Q: What does r2SCAN give for BaSn2(BO3)2 (P-3, No. 147)?
A: The volume per atom is 17.8 A^3/atom.

Q: What does r2SCAN give for PbPo6Te2 (P4/nmm, No. 129) (spin polarisation off)?
A: The volume per atom is 36.4 A^3/atom.

Task: estimate the r2SCAN result for KNbMoO6 (P1).
Answer: volume per atom 15.8 A^3/atom

Q: What does r2SCAN give for Hf3Au2BeAl3 (P-62m, No. 189)?
A: The volume per atom is 17.2 A^3/atom.